compound & space group & system & theory & remark & result \\
\hline
ZrTl₂Br₆ & No. 148 & - & rVV10 & - & electron effective mass m* 1.58 mₑ \\
ZnRhRuTi & No. 99 & point defect V(Ti)[0], 32-atom cell, chemical potentials of the pure elements & HSE06 & doubtful: it includes the strain energy of another functional's geometry & formation energy E_f 5.62 eV \\
Co₂IrSc₄(101̄1) surface & No. 166 & 11.2 Å thick film & PET-OMat-S (machine-learned potential) & - & surface energy per unit area 1.37 J m-2 \\
NpOSe & No. 129 & point defect S(Se), 1/8 substitution & PBEsol & - & lattice constant a 3.806 Å; c lattice constant 6.857 Å; ⟨d⟩ from the doped site to its 13 NNs 3.102 Å; relative change in volume per atom -0.898 % \\
Al₄Mo₂Sc & No. 139 & - & MS0 & - & E_form -0.37 eV/atom \\
WNbTa₂Se₈ & No. 25 & point defect Bi(Se) (next to 1 Ta and 2 W), 1/16 substitution & vdW-DF-cx & - & average DOS within approximately ±0.4 eV of the Fermi level 0.594 states/eV per atom \\
Sn₂In₂AgAu₇ & No. 12 & point defect Ga(Sn), 1/4 substitution & HSE06 & doubtful: it includes the strain energy of another functional's geometry & substitutional energy 0.18 eV \\
beta-SrCN₂(101̄0) surface & No. 166 & 5.7 Å thick film & PBEsol & - & surface energy per unit area 1.04 J m-2 \\
CuNaC₂(110) surface & No. 123 & 13.1 Å thick film & HSE06 & - & ionisation energy 6.00 eV \\
Al₄GaP₂Sb₃ & No. 8 & - & HSE06 & - & calculated E_gap 1.41 eV \\
Hf3Ta2NbC6 & P-1 & neutral Hf vacancy (site 1 of 2), 24-atom cell, from the pure elements & HSE06 & doubtful: it includes the strain energy of another functional's geometry & formation energy E_f 7.11 eV \\
Sc₅C(112̄0) surface & No. 166 & 6.5 Å thick film & MACE-MPA-0 (machine-learned potential) & - & surface energy per unit area 1.26 J m-2 \\
CV₂(001) surface & No. 60 & 7.5 Å thick film & SevenNet-l3i5 (machine-learned potential) & - & surface energy per unit area 3.64 J m-2 \\
Rh₅HfY₄(110) surface & No. 123 & 4.7 Å thick film & HSE06 & doubtful & average DOS within approximately ±0.2 eV of the Fermi level 0.542 states/eV per atom \\
Li5CuO4 & P-1 & (100) surface, 13.2 Å film & SevenNet-0 (machine-learned potential) & - & surface energy per unit area 0.49 J m-2 \\
beta-AlNi & - & point defect Sc(Ni), 1/16 substitution & r2SCAN & - & substitutional energy 2.42 eV \\